We ran PBEsol on hexagonal Ti3PdPt2In3 [P-6, #174] (remark: doubtful: the cell and its end members may not have kept one structure) and found that its enthalpy of mixing ΔH_mix from the P-62m end members TiPdIn and TiPtIn is 12.53 meV/atom.